- otherwise H-saturated Si(110) surface, band of the Si-H stretch of SiH bonded to three Si (2 modes per cell) at the reacting site before the step PH3(g) → PH2* + H* (at two bonded surface atoms (bare Si and bare Si)), 1.3 nm² cell: rev-vdW-DF2 intensity-weighted mean harmonic frequency 2066 cm-1
- surface decomposition of HN(CH3)2* to N(CH3)2* + H* on the Si termination of CoSi2(111): harmonic transition-state theory on r²SCAN+rVV10//rev-vdW-DF2 (remark: the same calculation in rev-vdW-DF2 missed its lab check on barriers) log10 k_fwd (s⁻¹) at 200 °C 5.3, log10 k_fwd (s⁻¹) at 300 °C 6.8, log10 k_fwd (s⁻¹) at 400 °C 7.8, 300 °C reverse rate constant per site at unit coverages, log10(k/s⁻¹) 5.0, log10 of the reactive sticking coefficient at 300 °C 0.0
- S-segregated Cu(111)/Ti(0001) coincidence interface, one solute atom per 0.66 nm², matched at 4:3 surface cells, rotated by 30°, Ti strained by -0.6% and -0.6%: DFT (r2SCAN) (remark: not checked against measurements; an idealized interface, with no sites tried inside the Ti) minimum segregation energy over all sites, relative to a substitutional site in bulk Cu (negative if bound) -1.26 eV
- initially bare W(110), then modified (added O: 4.7 per nm²), recoil ejection of O from the surface, kick along the outward normal to the O atom, which has 3 O-W bonds to the surface and lies 0.01 Å below the highest atom, 0.85 nm² cell at 0 K, one trajectory after a recoil of 7.779 eV: r²SCAN molecular dynamics net potential-energy increase ΔEp after 5.76 fs 1.67 eV, net potential-energy increase ΔEp after 12.83 fs 4.47 eV, net potential-energy increase ΔEp after 22.98 fs 6.19 eV, net potential-energy increase ΔEp after 34.59 fs 6.80 eV, net potential-energy increase ΔEp after 52.06 fs 7.12 eV
- the aqueous equilibrium [CrO2(OH)2] + Cl⁻ + H⁺ ⇌ [CrO2Cl(OH)] + H2O: ωB97M-V/SMD//B3LYP-D4 with no outer waters and a literature proton hydration energy (remark: not checked against measurements, and ωB97M-V/SMD's mean absolute error on binding constants is 8.1 log units) base-10 logarithm of the equilibrium constant at 25 °C 1.7, standard Gibbs free energy of reaction at 25 °C -9.9 kJ mol⁻¹
- gaseous GaF3(CO), name: carbonyltrifluorogallium: ωB97M-V without VV10//ωB97X-D3(BJ) (remark: not checked against measurements) rotationally averaged electronic polarisability in the static limit 5.56 Å^3
- Fe in Im-3m, in shear on (001) along [100], other stresses relaxed: DFT (PBEsol) strain energy at 18.4% shear strain 143.2 meV per atom, strain energy at 18.8% shear strain 149.5 meV per atom, strain energy at 19.2% shear strain 156.1 meV per atom
- acetylacetone (enol) adsorbed on a free monolayer of MoS2, with one top S in 16 missing, coverage 0.72 per nm², intact: r²SCAN+rVV10 Q_Bader(adsorbate), net 0.00 e, adsorption-induced vacuum level shift -0.23 eV
- clean Ge(100)-p(2×2) with buckled dimers, O atom (bonded to 3 Ge of the surface) of reacted O3 (split into O (on Ge) and O2 (on Ge)), coverage 0.78 per nm²: HSE06 ΔSCF on r²SCAN+rVV10 geometries (remark: other products may be lower) binding energy Eb of the oxygen 1s level with respect to the vacuum level of the surface without adsorbates (calibrated to one measured line) 535.68 eV
- solid Ru(C12H27P)2(C3H5O3)2(CO)2 (C12H27P has SMILES CCCCP(CCCC)CCCC, C3H5O3 has SMILES COCC(=O)[O-]), molecular crystal, space group C2/c, 2 formula units per primitive cell: r²SCAN+rVV10//rev-vdW-DF2 (remark: the same calculation in rev-vdW-DF2 missed its lab check on differences between like compounds) static sublimation energy without vibrational contributions 231.5 kJ mol⁻¹, approximate solid-to-gas enthalpy change at 298 K (static energy change − 2RT) 226.5 kJ mol⁻¹
- solid ZrF4, framework structure, space group P42/m, 8 formula units per primitive cell: rev-vdW-DF2 (remark: this method missed its lab check on differences between like compounds; melting and decomposition are ignored; this functional's sublimation energies depend on the pseudopotentials) vapour pressure at 25 °C expressed as log₁₀(p/Pa) -17.9, vapour pressure at 400 °C expressed as log₁₀(p/Pa) 0.9, vapour pressure at 450 °C expressed as log₁₀(p/Pa) 1.9, vapour pressure at 500 °C expressed as log₁₀(p/Pa) 2.8, temperature at which the vapour pressure of the solid reaches 1 Torr 733 K
- MFM capacitor at V = 0 (film: Pca21 Hf0.5Zr0.5O2 (001), both electrodes: W (110)), 8 cation planes thick, ordered alloy, at -1% biaxial strain, bcc W strained to fit the film, abrupt single-domain model, polarization counted from cubic fluorite: PBEsol on r²SCAN+rVV10 geometries (remark: the same calculation in HSE06 missed its lab check) n-type SBH (polarization away from the interface) 1.42 eV, n-type Schottky barrier with polarisation pointing towards the interface 1.61 eV, hole Schottky barrier height with polarization pointing away from the interface 2.64 eV, p-type Schottky barrier with polarisation pointing towards the interface 2.45 eV
- gas-phase reaction IrCp(CO)(OH2) → IrCp(OH2) + CO: a collision-limit estimate on PBE0-D3(BJ) (remark: not checked against measurements) common logarithm of an upper bound on the high-pressure-limit rate constant in s⁻¹ at 200 °C -13.1, common logarithm of an upper bound on the high-pressure-limit rate constant in s⁻¹ at 300 °C -7.5, common logarithm of an upper bound on the high-pressure-limit rate constant in s⁻¹ at 400 °C -3.6
- SiO2 on 4H-SiC(0001) and (000-1), Si atom (bonded to 3 O at 1.61 to 1.62 Å and 1 C at 1.88 Å; 1.2 Å into the amorphous SiO2 from the interface at the C face (000-1) of 4H-SiC) in a stack: r²SCAN ΔSCF on HSE06 geometries (remark: atoms' shifts narrowly missed their lab check; one small model of the interface; the frozen core made Si's shifts 12% too large in test molecules; includes this model's interface dipole) core-level shift (CLS) of Si 2p from its mean binding energy at interior sites of the 4H-SiC 1.78 eV
- electron-impact ion-pair formation from gas-phase MoClI giving MoI⁺ and Cl⁻: CCSD(T)//ωB97X-D3(BJ) (remark: not checked against measurements) thermochemical reaction threshold ΔE(0 K) 8.08 eV
- Ta(NH3)Cl3 adsorbed on the N-terminated (10-11) surface of ε-TaN: r²SCAN+rVV10//rev-vdW-DF2 (remark: the same calculation in rev-vdW-DF2 missed its lab check) formation energy (reference phases: Ta(s), HCl(g), NH3(g), H2(g)) -7.35 eV
- 2H-WS2 (P63/mmc) with a substitutional As_S density of 5.7×10²⁰ cm⁻³ (1.56% of the S sublattice), bulk layered crystal, periodic array of neutral dopants, at the undoped r2SCAN+rVV10 lattice, no spin-orbit coupling: r²SCAN on r²SCAN+rVV10 geometries (remark: the same calculation in HSE06 missed its lab check) computed change in Eg with doping (host-like valence edge to host-like conduction edge) -0.042 eV
- gaseous Ru(acac)(CO)2, name: (acetylacetonato)dicarbonylruthenium: ωB97X-D3(BJ) Hirshfeld charge of the ruthenium atom 0.37 e, q_Hirshfeld(acac) -0.25 e, stockholder (Hirshfeld) charge on each carbon monoxide ligand -0.06 e, Hirshfeld spin on Ru 1.00, Hirshfeld spin population on the acetylacetonato ligand 0.02, Hirshfeld α − β electron population per carbonyl ligand -0.01
- bare Mo(110) versus 4H-SiC(0001), with one OH on each top Si atom, initial uptake of Mo(CO)6 with no inhibitor, precursor at 10 Pa: transition-state theory on optB88-vdW//r²SCAN+rVV10 (no better than guessing on published processes) (remark: r2SCAN+rVV10 missed its lab check on sticking probabilities; first steps on ideal surfaces, not a film's selectivity; this approach missed its lab check on selectivity; uptake on Mo(110) may be too high) log10 of the uptake rate on Mo(110) over that on hydroxylated SiC at 150 °C 15.6, log10 of the uptake rate on Mo(110) over that on hydroxylated SiC at 250 °C 13.3, log10 of the uptake rate on Mo(110) over that on hydroxylated SiC at 350 °C 11.7
- Zr3Al in Pm-3m, interstitial Zr: r²SCAN + defect scattering theory (remark: not checked against measurements; a host atom left its site as it relaxed) dρ_0/dc (c → 0) 63.3 μΩ cm per at.%
- reaction RuH(PF3)* → Ru(PF3)* + H* on Ru/Si-terminated CsCl-type RuSi(110): optB88-vdW//rev-vdW-DF2 (remark: the same calculation in rev-vdW-DF2 missed its lab check) transition-state energy relative to the adsorbed reactant 0.59 eV
- hydrogenated amorphous silicon carbide (SiC:H) with 42% H (modelled as Si40C44H60), reaction Si-H + NH3 → Si-NH2 + H2 of one molecule with one Si-H bond, at one 1.49 Å bond picked as typical, with the attacked Si bonded to 1 H, 2 C and 1 Si, and the leaving H to 1 Si: r²SCAN on r²SCAN+rVV10 geometries (remark: barely checked against measurements; the glass is a bond-switching model; probably about 0.2 eV too low, to judge by coupled cluster on molecules) reaction barrier measured from the free molecule and the empty glass 2.11 eV, E_act with respect to the molecule's most favorable state next to the bond 2.00 eV
- Ba-doped Sr2TiO4 (Ruddlesden-Popper phase, 4 Sr replaced per 4 formula units), lowest arrangement found, stress-free, space group P4/nmm, the ideal Ruddlesden-Popper cell's axes a ≤ b, single domain at 0 K and fixed strain: r²SCAN+rVV10 with PBEsol's Born charges and ε∞ (remark: this method missed its lab check) mean zero-frequency dielectric permittivity ε(0) 117, static dielectric constant ε0 in the a direction 166, static dielectric constant along b 166, static εr along c 19.4
- bare anatase TiO2(101) surface, reaction Ti(OCH3)* + CH3OH(g) → Ti(OCH3)2* + H* (on O) at a top Ti atom (originally bonded to 5 O), 1.55 nm² cell: rev-vdW-DF2//r²SCAN+rVV10 (remark: not checked against measurements) ΔE_rxn for the ligand-uptake step -1.17 eV
- LiPt in P-6m2: DFT (PBEsol) (remark: not checked against measurements) square of the intraband plasma energy along the a axis 64.0 eV², (ħω_p,c)² 12.3 eV²
- amorphous In-Ga-Zn oxide (In:Ga:Zn = 1:4:1), Ga atom (bonded to 4 O; 3.87 Å from the defect) at an O vacancy holding one H (charge +1; as H on metal; the missing O was bonded to 1 In and 2 Ga; nearest metals Zn at 2.0 Å, In at 2.3 Å, Ga at 2.7 Å, Ga at 3.1 Å and Ga at 3.4 Å): DFT (r2SCAN) (remark: such values missed their lab check; a learned potential made the glass; includes a lasting rearrangement of the glass) nuclear quadrupole coupling constant C_Q of ⁷¹Ga 17.6 MHz, electric field gradient asymmetry parameter 0.39
- single Ir adatom at an A-type step on Ir(111) with 50% Ta in the edge row, at every other site: transition-state theory on PBEsol with r²SCAN+rVV10's prefactor (remark: the same calculation in r2SCAN+rVV10 missed its lab check on barriers; the added element's arrangement is assumed) rate constant k(25 °C) per path for terrace hops 5300 s⁻¹, rate constant k(100 °C) per path for terrace hops 290000 s⁻¹, rate constant k(250 °C) per path for terrace hops 2.8e+07 s⁻¹, rate constant k(400 °C) per path for terrace hops 3.5e+08 s⁻¹
- PdAl in P213, No. 198, anti-site disordering, long-range order parameter 0.75, where 1 is ordered and 0 random: DFT (PBEsol) N(EF) 0.30 states/(eV atom), ΔE per atom with respect to the ideal crystal 0.175 eV/atom
- surface decomposition of SiBrI2* to SiBrI* + I* on the Si termination of TaSi2(10-12): harmonic transition-state theory on RPBE//rev-vdW-DF2 log10 k_fwd (s⁻¹) at 200 °C 11.4, log10 k_fwd (s⁻¹) at 300 °C 11.6, log10 k_fwd (s⁻¹) at 400 °C 11.7
- RuAl in Pm-3m, No. 221, Al–vacancy pair on the Ru sublattice: r²SCAN + transition-state theory with r²SCAN vibrations (remark: this method missed its lab check on diffusion in compounds; uses lower magnetic states in which it wasn't relaxed) base-10 logarithm of the defect diffusivity in cm²/s at 300 °C -23.4
- near-interface H interstitial at Al2O3 on GaN(0001), 5.1 Å into the amorphous Al2O3 from interface 1, the Ga face, (0001), of GaN against Al2O3, bonded to 1 O at charge +1, bonded to 1 Al at charge -1: HISS (remark: one site in one model; includes a wider rearrangement of the stack; the same calculation in HSE06 missed its lab check) energy of the +1/-1 transition level relative to the valence-band edge of GaN 3.57 eV
- surface reaction CHCC_ads → CCC_ads + H_ads on single-crystal Ru(10-15): RPBE//rev-vdW-DF2 transition-state energy relative to the adsorbed reactant 1.33 eV